Computed values

A15 AuZr₃ | r²SCAN, for the best-conducting or the mean polarisation (remark: above a zero of ε1 at 0.72 eV that is too damped to count) | lowest plasmon energy for the electric field along the most conductive direction or averaged over directions 15.72 eV